Relaxed structures from a DFT study of P on Ge's site next to a vacancy of Ge in Ge (Fd-3m); at the measured lattice

They can include metastable forms, forms that only their symmetry keeps from distorting, and reference structures, such as a clean host or a free molecule. Many lattices were held, and may come from another functional. Learned potentials proposed many of the starting structures, and made any amorphous part.

A supercell with the defect (214 Ge and 1 P atoms, charge -2, net moment 1 μB), relaxed in HSE06:
215
Lattice="-16.9712 0.0001 0 -0.0001 16.9732 0 0 0 -16.9735" pbc="T T T"
Ge -10.602 0.698 -16.252
Ge -13.438 3.525 -16.264
Ge -7.774 3.529 -16.255
Ge -16.264 6.352 -16.273
Ge -10.605 6.362 -16.263
Ge -4.944 6.361 -16.254
Ge -13.434 9.192 -16.268
Ge -7.772 9.197 -16.262
Ge -2.119 9.203 -16.255
Ge -16.267 12.026 -16.262
Ge -10.601 12.025 -16.265
Ge -13.449 14.854 -16.253
Ge -16.27 0.7 -16.244
Ge -4.933 0.689 -16.243
Ge -2.114 3.517 -16.249
Ge -4.936 12.032 -16.244
Ge -7.745 14.846 -16.232
Ge -2.115 14.844 -16.232
Ge -0.703 7.77 -14.86
Ge -14.845 10.607 -14.856
Ge -12.021 13.437 -14.854
Ge -12.027 2.109 -14.841
Ge -6.352 2.112 -14.842
Ge -0.729 2.089 -14.815
Ge -14.852 4.941 -14.849
Ge -9.189 4.947 -14.845
Ge -3.533 4.931 -14.837
Ge -12.017 7.78 -14.85
Ge -6.356 7.785 -14.844
Ge -9.181 10.617 -14.846
Ge -3.512 10.632 -14.824
Ge -0.683 13.434 -14.82
Ge -6.299 13.459 -14.788
Ge -14.882 16.239 -14.82
Ge -9.17 16.263 -14.83
Ge -3.511 16.272 -14.802
Ge -13.458 0.699 -13.431
Ge -7.736 0.689 -13.403
Ge -16.265 3.519 -13.436
Ge -10.602 3.523 -13.433
Ge -4.936 3.501 -13.405
Ge -13.429 6.352 -13.438
Ge -7.772 6.363 -13.432
Ge -2.121 6.36 -13.434
Ge -16.257 9.178 -13.444
Ge -10.6 9.195 -13.435
Ge -4.942 9.207 -13.431
Ge -13.441 12.027 -13.434
Ge -7.756 12.029 -13.428
Ge -2.131 12.067 -13.379
Ge -16.344 14.91 -13.358
Ge -10.608 14.85 -13.43
Ge -2.032 0.608 -13.343
Ge -4.809 14.805 -13.315
Ge -14.888 2.088 -12.002
Ge -9.182 2.109 -12.018
Ge -3.503 2.061 -12.009
Ge -12.021 4.937 -12.017
Ge -6.355 4.943 -12.02
Ge -0.706 4.941 -12.023
Ge -14.842 7.77 -12.027
Ge -9.183 7.785 -12.017
Ge -3.527 7.787 -12.02
Ge -12.02 10.61 -12.026
Ge -6.33 10.638 -12.004
Ge -0.683 10.609 -12.045
Ge -14.883 13.435 -12.045
Ge -9.182 13.441 -12.021
Ge -6.293 16.245 -11.986
Ge -12.036 16.258 -12.019
Ge -3.206 13.612 -11.758
Ge -0.987 15.947 -11.746
Ge -16.359 0.607 -10.698
Ge -4.853 12.087 -10.665
Ge -10.613 0.699 -10.608
Ge -13.454 3.516 -10.616
Ge -7.775 3.531 -10.604
Ge -2.124 3.522 -10.607
Ge -16.268 6.361 -10.609
Ge -10.608 6.364 -10.61
Ge -4.947 6.367 -10.608
Ge -13.447 9.202 -10.61
Ge -7.761 9.209 -10.612
Ge -2.117 9.215 -10.612
Ge -10.607 12.028 -10.609
Ge -16.323 12.069 -10.595
Ge -13.471 14.844 -10.615
Ge -7.761 14.851 -10.604
Ge -4.902 0.678 -10.505
Ge -0.977 13.615 -9.526
P -3.473 16.222 -9.258
Ge -12.034 2.114 -9.197
Ge -6.362 2.127 -9.172
Ge -0.722 2.062 -9.229
Ge -14.864 4.931 -9.197
Ge -9.195 4.949 -9.192
Ge -3.533 4.949 -9.197
Ge -12.024 7.786 -9.198
Ge -6.362 7.785 -9.194
Ge -0.711 7.787 -9.203
Ge -14.878 10.633 -9.217
Ge -9.171 10.63 -9.197
Ge -3.536 10.632 -9.191
Ge -12.034 13.446 -9.206
Ge -6.294 13.461 -9.221
Ge -14.901 16.271 -9.218
Ge -9.189 16.264 -9.197
Ge -2.062 12.087 -7.875
Ge -16.387 14.803 -7.921
Ge -13.459 0.688 -7.797
Ge -7.791 0.715 -7.77
Ge -2.225 0.678 -7.828
Ge -16.296 3.5 -7.794
Ge -10.619 3.533 -7.783
Ge -4.963 3.558 -7.766
Ge -13.448 6.361 -7.786
Ge -7.785 6.374 -7.781
Ge -2.122 6.368 -7.782
Ge -16.27 9.207 -7.786
Ge -10.605 9.211 -7.787
Ge -4.94 9.198 -7.789
Ge -13.458 12.032 -7.792
Ge -7.739 12.056 -7.795
Ge -10.612 14.85 -7.784
Ge -4.899 14.958 -7.831
Ge -14.859 2.113 -6.377
Ge -9.206 2.125 -6.36
Ge -3.558 2.127 -6.367
Ge -0.709 4.943 -6.374
Ge -12.029 4.951 -6.369
Ge -6.374 4.968 -6.355
Ge -14.857 7.784 -6.374
Ge -9.196 7.792 -6.368
Ge -3.536 7.785 -6.367
Ge -12.031 10.622 -6.375
Ge -6.353 10.618 -6.377
Ge -0.726 10.638 -6.399
Ge -9.183 13.442 -6.376
Ge -14.914 13.459 -6.431
Ge -3.509 13.46 -6.434
Ge -0.744 16.244 -6.437
Ge -12.034 16.265 -6.375
Ge -6.359 16.282 -6.371
Ge -16.299 0.69 -4.994
Ge -13.448 3.529 -4.956
Ge -2.126 3.531 -4.955
Ge -16.269 6.363 -4.957
Ge -10.611 6.367 -4.954
Ge -13.439 9.198 -4.957
Ge -7.774 9.206 -4.956
Ge -2.117 9.209 -4.967
Ge -16.273 12.028 -4.973
Ge -10.605 12.029 -4.96
Ge -4.936 12.056 -4.99
Ge -13.47 14.846 -4.984
Ge -7.771 14.855 -4.958
Ge -2.127 14.85 -4.968
Ge -10.619 0.702 -4.949
Ge -4.959 0.715 -4.937
Ge -7.784 3.537 -4.945
Ge -4.95 6.374 -4.945
Ge -3.533 10.63 -3.558
Ge -12.031 13.442 -3.553
Ge -14.872 16.263 -3.559
Ge -12.03 2.118 -3.535
Ge -6.369 2.126 -3.523
Ge -0.713 2.109 -3.548
Ge -14.857 4.947 -3.539
Ge -3.539 4.949 -3.535
Ge -9.197 4.954 -3.533
Ge -12.025 7.782 -3.54
Ge -6.362 7.792 -3.533
Ge -0.713 7.784 -3.546
Ge -14.855 10.617 -3.548
Ge -9.19 10.616 -3.538
Ge -6.353 13.442 -3.547
Ge -0.709 13.441 -3.547
Ge -9.191 16.266 -3.538
Ge -3.533 16.264 -3.541
Ge -13.45 0.698 -2.126
Ge -7.781 0.703 -2.11
Ge -2.122 0.7 -2.116
Ge -16.27 3.523 -2.126
Ge -10.611 3.532 -2.118
Ge -4.948 3.533 -2.109
Ge -13.439 6.361 -2.124
Ge -7.775 6.367 -2.118
Ge -2.12 6.364 -2.121
Ge -16.267 9.195 -2.129
Ge -10.605 9.196 -2.123
Ge -4.943 9.21 -2.123
Ge -13.437 12.026 -2.128
Ge -7.769 12.029 -2.123
Ge -2.121 12.028 -2.123
Ge -16.271 14.851 -2.12
Ge -10.608 14.852 -2.121
Ge -4.945 14.85 -2.117
Ge -14.86 2.109 -0.702
Ge -9.194 2.118 -0.697
Ge -3.533 2.115 -0.695
Ge -12.025 4.947 -0.704
Ge -0.713 4.938 -0.708
Ge -6.361 4.951 -0.699
Ge -14.852 7.779 -0.711
Ge -9.19 7.782 -0.705
Ge -3.531 7.786 -0.704
Ge -12.019 10.611 -0.71
Ge -6.354 10.621 -0.698
Ge -0.703 10.61 -0.709
Ge -14.848 13.437 -0.708
Ge -9.175 13.442 -0.697
Ge -3.524 13.445 -0.696
Ge -12.027 16.26 -0.702
Ge -6.355 16.265 -0.696
Ge -0.711 16.258 -0.693
